Simulation summary

NbPd₂Zn₃ (P4/mmm, no. 123) by r2SCAN -> volume-specific absorption cross-section σ_abs/V of a small sphere in H₂O (400–700 nm) 17 μm²/μm³, volume-specific absorption cross-section σ_abs/V of a small sphere in H₂O (700–1350 nm) 4.4 μm²/μm³
SrCuSeF (P4/nmm, no. 129) by r2SCAN -> average Bader volume of Sr 17.0 Å3, average Bader volume of Cu 13.8 Å3, average Bader volume of Se 27.9 Å3, average Bader volume of F 13.9 Å3